[r2SCAN] H_i at the SiO₂/GaN interface for both polarities of GaN, 1.8 Å into the amorphous SiO2 from interface 1, the Ga face, (0001), of GaN against SiO2, bonded to 1 O at charge +1, bonded to 1 Ga at charge -1 (remark: one site in one model; shallow levels aren't counted): preferred charge state in the p-type limit (Fermi level at the GaN VBM) = 1 e, stable defect charge state at E_F = E_C of GaN = -1 e